{"compound": "C28H28CuN2O8", "space_group": "P-1", "method": "HSE06", "calculated minimum vertical gap between the valence and conduction bands [eV]": 2.87}
{"compound": "C13H10FNO", "space_group": "P-1", "method": "HSE06", "calculated minimum vertical gap between the valence and conduction bands [eV]": 4.16, "calculated band gap with SOC [eV]": 4.06}
{"compound": "NiV2F12", "space_group": "P-1", "method": "r2SCAN+U+rVV10", "calculated minimum vertical gap between the valence and conduction bands [eV]": 2.46}
{"compound": "Ni(NO3)2·6H2O", "space_group": "P-1", "method": "HSE06", "calculated minimum vertical gap between the valence and conduction bands [eV]": 5.09}
{"compound": "Na4Ni5(PO4)2(P2O7)2", "space_group": "P2_1/c", "method": "r2SCAN+U", "calculated minimum vertical gap between the valence and conduction bands [eV]": 3.93}
{"compound": "C22H34O4", "space_group": "P-1", "method": "HSE06", "calculated minimum vertical gap between the valence and conduction bands [eV]": 6.02, "calculated band gap with SOC [eV]": 5.94}
{"compound": "FrRb2Au3", "space_group": "P4/mmm", "method": "HSE06", "calculated minimum vertical gap between the valence and conduction bands [eV]": 1.80, "calculated band gap with SOC [eV]": 0.53, "calculated lowest direct energy gap with spin–orbit effects [eV]": 1.42}
{"compound": "Na2BaSiS4", "space_group": "I-42m", "method": "HSE06", "calculated minimum vertical gap between the valence and conduction bands [eV]": 3.98, "calculated band gap with SOC [eV]": 3.98}
{"compound": "UNp2O6", "space_group": "Immm", "method": "r2SCAN+U", "calculated minimum vertical gap between the valence and conduction bands [eV]": 0.74, "calculated band gap with SOC [eV]": 0.79}
{"compound": "BaSr3Co4O12", "space_group": "P1", "method": "HSE06", "calculated minimum vertical gap between the valence and conduction bands [eV]": 2.84}
{"compound": "ordered Sn0.5Ge0.25Si0.25", "space_group": "I-42d", "method": "GW (G0W0 from r2SCAN)", "calculated minimum vertical gap between the valence and conduction bands [eV]": 0.50, "Z factor at the valence band edge": 0.75, "quasi-particle pole strength at the conduction band bottom": 0.75, "calculated band gap with SOC [eV]": 0.39, "calculated lowest direct energy gap with spin–orbit effects [eV]": 0.39}
{"compound": "AgBi6O4(PO4)4", "space_group": "P-1", "method": "HSE06", "calculated minimum vertical gap between the valence and conduction bands [eV]": 1.93}